First-principles data

| Crystal | Space group | System | Functional | Total net spin on nitrogen atoms [electrons] | Total net spin on oxygen atoms [electrons] | Total net spin on silicon atoms [electrons] |
|---|---|---|---|---|---|---|
| Si2N2O | Cmc2_1, No. 36 | nitrogen–nitrogen complex (N_O–N_O), net charge +1, electron spin 1/2, roughly Cs local symmetry | PBEsol on HSE06 geometries | 0.94 | 0.02 | 0.04 |